{"compound": "α-cristobalite SiO2(101) with 4.9 Q³ silanols/nm²", "system": "C atom (in C3H9O4Si; bonded to 3 H and C) of the adsorbed product of the step O-SiHMe(OEt)* + O3 → O-SiMe(OEt)(OOOH)* (earlier: SiHMe(OEt)2 binds at O-H and loses OEt as EtOH), areal coverage of 0.61 per square nanometer", "method": "PBEsol ΔSCF on r2SCAN+rVV10 geometries", "remark": "its lab check passed, but had no case like this; the product may have lower forms", "core-level C 1s binding energy (from the vacuum level of the adsorbate-free surface, calibrated to one measured line) [eV]": 290.50}
{"compound": "hydroxylated monoclinic HfO2(-111), with 2.3 terminal OH and 2.3 bridging OH per nm²", "system": "C atom (in C5H5Co; bonded to H, 2 C and Co; one of 5 alike) of the adsorbed product of the step O-H* + CoCp2 → O-Co(C5H5)* + CpH, coverage 0.76 per nm²", "method": "PBEsol ΔSCF on r2SCAN+rVV10 geometries", "remark": "its lab check passed, but had no case like this; the product may have lower forms; less sure, as electrons probably drifted into a level that the hole pulls down; functionals disagree widely", "core-level C 1s binding energy (from the vacuum level of the adsorbate-free surface, calibrated to one measured line) [eV]": 292.46}